Formula; Symmetry; Case; Theory; Ionization energy [eV]
O5 Pb2 Si1; #15; (100)-oriented surface; r²SCAN+rVV10; 6.61